Simulation summary

K2SrPuO4 (P2/m) | r2SCAN+U | mean Bader basin volume (K): 19.6 Å³ | mean Bader basin volume (Sr): 16.9 Å³ | mean Bader basin volume (Pu): 17.0 Å³ | mean Bader basin volume (O): 16.6 Å³